Within SevenNet-l3i5 (machine-learned potential), SrCdS₂O₈ (#148) is found to have a shear modulus (Hill average) of 21.93 GPa, a Young's modulus (Hill average) of 57.67 GPa, an elastic constant C11 of 90.89 GPa, an elastic constant C12 of 46.27 GPa, an elastic constant C13 of 36.63 GPa and an elastic constant C33 of 60.98 GPa.

Mg₄Ga₂N (#141) was studied in PET-MAD-S 1.6 (machine-learned potential), where its shear modulus (Hill average) equals 52.91 GPa, its Young's modulus (Hill average) equals 126.5 GPa, its elastic constant C11 equals 138.4 GPa, its elastic constant C12 equals 32.10 GPa, its elastic constant C13 equals 41.95 GPa and its elastic constant C33 equals 114.7 GPa.

Within SevenNet-0+D3(BJ) (machine-learned potential), NaAlS₂ (#164) is found to have a shear modulus (Hill average) of 36.70 GPa, a Young's modulus (Hill average) of 92.75 GPa, an elastic constant C11 of 139.3 GPa, an elastic constant C12 of 49.06 GPa, an elastic constant C13 of 25.86 GPa and an elastic constant C33 of 115.3 GPa.

Within DFT-PBEsol, MnGeF6 (P-1) is found to have a shear modulus (Hill average) of 23.33 GPa, a Young's modulus (Hill average) of 49.52 GPa, a highest zone-centre vibration of the computed cell of 588.7 cm⁻¹, a largest spin moment on one atom of 4.344 μB, a Poisson's ratio (Hill average) of 0.061 and a longitudinal speed of sound in a polycrystal of 3.635 km/s.